First-principles data

HISS gives Ge3Se2Te(010) (No. 11) (8.1 Å film) a computed lowest direct bandgap of 1.347 eV.